First-principles data

| formula | symmetry | functional | mean distance between the silver site and the 10 closest atoms [Å] |
|---|---|---|---|
| AgIrCuAl3 | P2/m | DFT-PBEsol | 2.685 |